Simulation summary

| compound | symmetry | system | functional | remark | result |
|---|---|---|---|---|---|
| diamond cubic silicon | Fd-3m, cubic | substitutional nitrogen impurity, 1 of 54 replaced | PBE | - | substitution energy E_sub 1.53 eV |
| Cd3Se2S | Imm2, orthorhombic | (100) face, 8.6 Å thin film | PBE | - | calculated VBM–CBM gap 1.43 eV |
| CsRbSnBr6 | F-43m, cubic | (110) face, 7.9 Å thin film | PBE | - | ionization potential 6.63 eV |
| SnGeSe2 | Pmc21, orthorhombic | - | rev-vdW-DF2 | - | a 4.033 Å; b lattice parameter 4.443 Å; c lattice constant 11.34 Å; D_calc 5.708 g/cc; mean NN distance 2.636 Å; avg. interlayer spacing 5.670 Å |
| LaAlTa2O8 | Cm, monoclinic | - | r2SCAN | - | formation energy from the elements -3.17 eV per atom |
| TiSnS4 | - | 2D form | PBEsol | - | DOS near EF (about ±0.4 eV) 0.179 states/eV per atom |
| ScAlB2N4 | Pm, monoclinic | - | LDA | doubtful | CBM effective mass 0.78 m₀ |
| BaSrCa8 | P4/m, tetragonal | - | PBEsol | - | isotropic shear modulus μ (Hill approximation) 7.23 GPa; Young's modulus E in the Hill approximation 18.83 GPa; highest zone-center phonon frequency of the computed cell 153.0 cm⁻¹; enthalpy of mixing ΔH_mix from the I4/m end members SrCa4 and BaCa4 0.563 meV per atom |